tetragonal BeCu2GeSe4 in I-42m | PBEsol | volume 20.0 Å3/atom
MgHg3RhNi in C2/m, at 4 GPa | HSE06 | lowest zone-centre optic mode frequency (negative when imaginary) 19.56 cm⁻¹
Ba4AsSe2Br in P2/m | PET-MAD-S 1.6+D3(BJ) (machine-learned potential) (remark: without LO-TO splitting) | highest Γ-point phonon frequency 142 cm⁻¹
ZrTiPd in P4/nmm | r²SCAN | unit cell dimension a 3.195 Å | unit cell dimension c 10.57 Å | D_calc 7.557 g/cm³ | average distance from each atom to its closest neighbor 2.786 Å
tetragonal Mg6LaTi in P4/mmm | PBEsol (remark: not the ground state) | electronic density of states near the Fermi level (within about 0.2 eV) 0.687 states/eV per atom | near-E_F spin polarization 10.97 % | polycrystalline shear modulus in the Voigt-Reuss-Hill approximation 28.40 GPa | E_Hill 69.23 GPa | C11 95.98 GPa | C12 -0.90 GPa
trigonal Hf3C2O in P-3m1 | LDA | formation enthalpy -1.73 eV atom⁻¹
rock salt lead selenide in Fm-3m | HSE06 | computed E_g 0.78 eV [measured: band gap 0.28 eV (cubic, 298 K)]
orthorhombic InGa5P6 in Pmm2 | r²SCAN | lowest zone-centre optic mode frequency (negative when imaginary) 65.39 cm⁻¹ | isotropic average of the lattice thermal conductivity tensor at 300 K 47.27 W/(m K) | κ_l,avg (300 K, no isotope scattering) 49.45 W/(m K)